Computed values

Calculations on an O atom (bonded to 3 In at 2.04 to 2.19 Å) in a-InGaZnO (In:Ga:Zn = 3:1:2) (defect-free, melt-quenched sample 7) with HSE06 on r2SCAN geometries (remark: such values missed their lab check; a learned potential made the glass) yield a ¹⁷O NMR quadrupolar coupling parameter C_Q of 2.75 MHz.
Calculations on an O vacancy holding two H in amorphous In-Ga-Zn oxide (In:Ga:Zn = 3:1:1) (mean over sites) with HSE06 + transition-state theory with r2SCAN prefactors (remark: a learned potential made the glass; not checked against measurements; a larger cell would probably lower r2SCAN's barrier at most sites) yield a decimal logarithm of the per-second rate of the lowest-barrier step from two metal-bonded H to H2 at 100 °C, charge 0 of -1.4, a decimal logarithm of the per-second rate of the lowest-barrier step from two metal-bonded H to H2 at 250 °C, charge 0 of 2.7 and a decimal logarithm of the per-second rate of the lowest-barrier step from two metal-bonded H to H2 at 400 °C, charge 0 of 5.1.
With r2SCAN+rVV10, we obtain for O2/bixbyite-In2O3(111) (clean surface) (molecularly adsorbed at 0.56 per nm²) (remark: not checked against measurements) an adsorption energy, negative when adsorption is favourable of -0.27 eV.
With optB88-vdW on rev-vdW-DF2 geometries, we obtain for an ordered monolayer of the amine C6H7N (R-NH2 → RNH2*, R = phenyl) on bare W(110) surface (remark: this kind of calculation missed its lab check) an energetically most favorable coverage on a per-molecule basis (out of 3.54, 4.04 and 4.72) of 3.54 molecules/nm².
Calculations on the gas-phase dissociative electron attachment e⁻ + RhCp(NCMe) → Rh(NCMe)⁻ + Cp (NCMe: acetonitrile) with B2GP-PLYP-D3(BJ)//ωB97X-D3(BJ) (remark: not checked against measurements; a ground state's spin is unsure; an electronic state is unsure) yield a 0 K thermochemical limit for the reaction of 2.68 eV.
With RPBE at r2SCAN's lattice, we obtain for interstitial H next to interstitial N in 4H-SiC [P63mc] (4H polytype, charge +1, Cs symmetry, local vibrational mode: the 2nd highest of 5, a bend or wag of H across its bond to C) a mode frequency (harmonic) of 1479 cm⁻¹.
Calculations on gaseous AsHBr (name: bromohydridoarsenic) with binary-encounter-Bethe (BEB) theory on Hartree-Fock orbitals with an ωB97M-V threshold (remark: not checked against measurements) yield a k_iz (Maxwellian, T_e = 2 eV) of 3.7e-16 m³/s, a k_iz (Maxwellian, T_e = 3 eV) of 2.7e-15 m³/s, a k_iz (Maxwellian, T_e = 5 eV) of 1.6e-14 m³/s and a k_iz (Maxwellian, T_e = 10 eV) of 7.2e-14 m³/s.
With LAK with a full core hole on r2SCAN geometries, we obtain for an O atom (neighbours Ga at 1.86 Å (which has 4 O), Zn at 1.99 Å (4 O), In at 2.13 Å (5 O); 1.7 Å from the defect) at an O vacancy (charge +2; the missing O was bonded to 1 In, 1 Ga and 1 Zn; nearest metals Zn at 2.0 Å, In at 2.3 Å, Ga at 2.9 Å, Zn at 3.2 Å and Ga at 3.3 Å) in amorphous InGaZnO4 of low density (4.75 g/cm³) (1 eV broadening, energy scale calibrated to ZnO's measured peak) (remark: not checked against measurements; a learned potential made the glass) a σ_peak (O K-edge absorption, 1st of 3 peaks) of 1.00 Mb, an O K-edge absorption cross section at the 2nd of 3 peaks of 0.45 Mb and a σ_abs at the 3rd of 3 O K-edge peaks of 0.44 Mb.
With r2SCAN+rVV10//rev-vdW-DF2, we obtain for the reaction Ir(C2H4)2Cp(g) + 41/4 O2(g) → Ir(s) + 9 CO2(g) + 4 H2(g) + 5/2 H2O(g) (remark: this method missed its lab check, putting depositions too far uphill) an electronic reaction energy ΔE_r of -41.94 eV, a ΔG_rxn (200 °C, each gas at 1 bar) of -44.55 eV, a ΔG_rxn (300 °C, each gas at 1 bar) of -45.01 eV and a ΔG_rxn (400 °C, each gas at 1 bar) of -45.49 eV.
Calculations on the reaction O-[C3H9Si]* + Hf(OiPr)4 → O-Hf(OiPr)3* + [C3H9Si]OiPr (Hf(OiPr)4 = tetraisopropoxohafnium) at a full inhibitor layer of (dimethylamino)trimethylsilane (bound by SiMe3(NMe2) + H* → SiC3H9* + C2H7N; 2.8 per nm²), less one molecule per cell, on amorphous SiO2 with 4.1 OH per nm² (1.45 nm² cell, gas at 10 Pa) with transition-state theory on rev-vdW-DF2//r2SCAN+rVV10 (remark: not checked against measurements; crowded by its periodic images; from a constrained structure, not a true saddle; one patch of a glass that a learned potential made; the slab has a lower form; the top may be a constrained point on the way into the layer; with estimated vibrations) yield a log10 of the net turnover frequency in s⁻¹ at 150 °C, neglecting competing reactions of -4.8, a log10 of the net turnover frequency in s⁻¹ at 250 °C, neglecting competing reactions of -4.9 and a log10 of the net turnover frequency in s⁻¹ at 350 °C, neglecting competing reactions of -4.9.
With DFT (r2SCAN), we obtain for an O atom (bonded to 3 In and 1 Zn; 3.24 Å from the defect) at interstitial H (charge +1; as a hydroxyl; nearest metals Zn at 2.6 Å, In at 2.6 Å, In at 2.6 Å, Zn at 3.0 Å and Ga at 3.0 Å) in a-InGaZnO (In:Ga:Zn = 2:1:1) (remark: such values missed their lab check; a learned potential made the glass) a ¹⁷O NMR quadrupolar coupling parameter C_Q of -1.98 MHz and a η_Q of 0.42.
Calculations on gaseous MoMe2 (name: dimethylmolybdenum) with ωB97M-V//ωB97X-D3(BJ) (remark: not checked against measurements; a ground state's spin is unsure) yield an adiabatic electron affinity of 0.53 eV and a first VDE of the corresponding monoanion of 1.84 eV.